First-principles data

* Ni$_2$PClBr$_2$, sheet, +3% uniaxial strain in its plane, at right angles to a shortest lattice vector: RPBE (remark: doubtful) E(ε) − E(0) 3.128 meV per atom
* cubic BaTiO3 in Pm-3m, +3% biaxial strain in the (001) plane, other dimensions held: GGA-PBE E(ε) − E(0) 24.89 meV per atom, average in-plane stress (tensile positive) 9.656 GPa
* PbSn4S5 in I4/mmm, -2% uniaxial strain along [001]: GGA-PBEsol E(ε) − E(0) 4.955 meV per atom, tension-positive uniaxial stress -3.362 GPa
* SnZrSSe$_3$ in P3m1, -2.4% biaxial strain in the (0001) plane: SevenNet-l3i5+D3(BJ) (machine-learned potential) E(ε) − E(0) 11.54 meV per atom, average in-plane stress (tensile positive) -3.224 GPa
* Au$_2$LiKS$_2$ in Amm2, +1.6% biaxial strain in the (001) plane, other dimensions held: r2SCAN+D3(BJ)-ATM E(ε) − E(0) 1.852 meV per atom, average in-plane stress (tensile positive) 0.741 GPa
* Ge$_3$Si$_5$ in Pmm2, +3% biaxial strain in the (001) plane, other dimensions held: Tersoff (force field) E(ε) − E(0) 22.58 meV per atom, average in-plane stress (tensile positive) 5.402 GPa
* TiSe$_2$O$_6$ in P2$_1$/c, +3% biaxial strain in the (100) plane, other dimensions held: GGA-PBE E(ε) − E(0) 7.203 meV per atom, average in-plane stress (tensile positive) 2.411 GPa
* TiZrHf$_2$O$_8$ in P-42m, +1.5% uniaxial strain along [100]: PET-OMAD-S (machine-learned potential) E(ε) − E(0) 2.040 meV per atom, tension-positive uniaxial stress 3.852 GPa
* Ge$_3$C in P-4m2, +1.2% biaxial strain in the (110) plane: MACE-MPA-0 (machine-learned potential) E(ε) − E(0) 1.977 meV per atom, average in-plane stress (tensile positive) 1.538 GPa
* SnSi$_2$Ge$_3$ in Imm2, -1% uniaxial strain along [001]: r²SCAN E(ε) − E(0) 0.799 meV per atom, tension-positive uniaxial stress -1.004 GPa
* GaInCu$_2$Te$_4$ in I-4, +3% uniaxial strain along [001]: GGA-PBEsol E(ε) − E(0) 3.224 meV per atom, tension-positive uniaxial stress 1.300 GPa
* In$_9$NiCoK in P-6m2, +2.4% biaxial strain in the (10-10) plane: GGA-PBEsol E(ε) − E(0) 6.849 meV per atom, average in-plane stress (tensile positive) 2.120 GPa